Simulation summary

Crystal  Space group  Theory  Result
Ca6YTe8  Fm-3m  r2SCAN+rVV10  second-order elastic constant C11 81.7 GPa; second-order elastic constant C12 13.1 GPa; second-order elastic constant C44 10.2 GPa
VOBr2  Immm  r2SCAN+U+rVV10  second-order elastic constant C44 16.6 GPa; second-order elastic constant C55 11.5 GPa; second-order elastic constant C66 34.6 GPa
Hf2NiCu3In2  P3m1  r2SCAN meta-GGA  second-order elastic constant C11 227 GPa; second-order elastic constant C12 112 GPa; second-order elastic constant C13 83.7 GPa; second-order elastic constant C33 236 GPa; second-order elastic constant C44 62.6 GPa; second-order elastic constant C14 10.7 GPa
Al10Si2O19  Pm  r2SCAN meta-GGA  second-order elastic constant C11 182 GPa; second-order elastic constant C12 48.7 GPa; second-order elastic constant C13 70.1 GPa; second-order elastic constant C22 370 GPa; second-order elastic constant C23 97.6 GPa; second-order elastic constant C33 142 GPa
Mg8Ga2Sn  C2/m  r2SCAN meta-GGA  second-order elastic constant C11 67.7 GPa; second-order elastic constant C12 25.3 GPa; second-order elastic constant C13 31.2 GPa; second-order elastic constant C22 93.3 GPa; second-order elastic constant C23 28.7 GPa; second-order elastic constant C33 85.6 GPa
marsturite (NaCaMn3Si5O14(OH))  -  r2SCAN+U  second-order elastic constant C44 59.3 GPa; second-order elastic constant C55 45.1 GPa; second-order elastic constant C66 39.1 GPa; second-order elastic constant C14 4.5 GPa; second-order elastic constant C15 9.4 GPa; second-order elastic constant C16 11.4 GPa
AuBS2  C2/c  r2SCAN+rVV10  second-order elastic constant C11 191 GPa; second-order elastic constant C12 24.3 GPa; second-order elastic constant C13 50.5 GPa; second-order elastic constant C22 21.8 GPa; second-order elastic constant C23 6.5 GPa; second-order elastic constant C33 103 GPa
Sr2CoRu3Si4  P-4m2  r2SCAN meta-GGA  second-order elastic constant C11 218 GPa; second-order elastic constant C12 79.3 GPa; second-order elastic constant C13 40.7 GPa; second-order elastic constant C33 85.2 GPa; second-order elastic constant C44 68.5 GPa; second-order elastic constant C66 99.6 GPa